Within r2SCAN+rVV10, TlLa5Te4 (I4/m, no. 87) is found to have a n(Tl 6s) per atom summed over filled states of 1.3, a band center ε_6s − E_F of occupied Tl states of -6.55 eV, a n(Tl 6p) per atom summed over filled states of 2.3, a band center ε_6p − E_F of occupied Tl states of -0.92 eV, a n(La 5d) per atom summed over filled states of 2.1 and a n(La 4f) per atom summed over filled states of 0.2. CsCuZn2Cl6 (C2/c, no. 15) was studied in r2SCAN+rVV10, where its abs(C_Q) for Cu equals 39.5 MHz, its Cu NQR frequency ν_NQR (highest line) equals 20.4 MHz, its EFG tensor eigenvalue V_zz for Zn equals 4.22 ×10²¹ V/m², its Zn-site field-gradient asymmetry parameter equals 0.95, its abs(C_Q) for Zn equals 12.4 MHz and its Zn NQR frequency ν_NQR (highest line) equals 3.32 MHz. KUPuBr6 (P-31c, no. 163) was studied in r2SCAN+U, where its magnitude of m_s(U) with SOC equals 2.72 μ_B, its magnitude of m_s(Pu) with SOC equals 5.36 μ_B and its net spin magnetisation including spin-orbit coupling equals 8.76 μB per formula unit. CaCuZn3 (Cmcm, no. 63) was studied in DFT-r2SCAN, where its free-carrier plasma frequency equals 6.35 eV, its square root of the mean-square Fermi velocity equals 7.73 ×10⁵ m/s, its product of resistivity and mean free path equals 10.2 ×10⁻¹⁶ Ω m², its ω_p,min equals 5.72 eV, its Drude plasma energy (maximum over directions) equals 6.72 eV and its ρλ along the most favorable axis equals 8.82 ×10⁻¹⁶ Ω m². Within DFT-r2SCAN, NbRuPt2 (P4/mmm, no. 123) is found to have a DOS(E_F) (with SOC) of 0.67 per eV per atom and a cohesive energy with SOC of 6.26 eV atom⁻¹. Within DFT-r2SCAN, 193Ir Mössbauer spectroscopy of Zr4Ir12B15 (P-1, no. 2) is found to have a ⟨δ⟩ relative to Ir metal of 0.16 mm/s. Within r2SCAN+rVV10, C20H22N8Pd (P-1, no. 2) is found to have a m_h* (∥ a) of 1.5 m_e and a hole effective mass m_h* normal to the (001) plane of 26 m_e. YMgCu2Ga2 (P-3m1, no. 164) was studied in DFT-r2SCAN, where its n(Ga 4p) per atom summed over filled states equals 2.9 and its band center ε_4p − E_F of occupied Ga states equals -2.53 eV.